First-principles data

Calculations on cubic PbZrO3 in Pm-3m with LDA yield an electron band mass of 0.27 m0.
Calculations on Fe3PtNi4 in P4/mmm (+0.5% [001] uniaxial strain) with PBEsol yield a strain averaged over the two transverse directions of -0.200 %.
Calculations on ordered Sn0.25Si0.75 in P-4m2 ((001) plane strained biaxially by -3%) with LDA yield an atomic volume of 22.0 Å3/atom.
With PBEsol, we obtain for InNbS4 in Cmmm (at 2 GPa) an atomic volume of 21.5 Å3/atom.
With PBE, we obtain for Bi3Sb in Cm (+2.25% [100] uniaxial strain, lateral dimensions fixed) an average nearest-neighbour interatomic distance of 3.050 Å, a min. Sb–1NN distance of 3.028 Å and a d_max from Sb to its first coordination shell of 3.039 Å.
Calculations on HfTi2O6 in I4/mmm with MACE-MPA-0 (machine-learned potential) yield a formation energy per atom of -3.16 eV/atom.
With PBE+D3(BJ), we obtain for TaWSSe3 in Pm (+3% uniaxial strain along [100]) an atomic volume of 20.4 Å3/atom.
With PET-OMAD-S (machine-learned potential), we obtain for Zr3N2O3 in Cmcm (-1% [001] uniaxial strain) an atomic volume of 14.0 Å3/atom.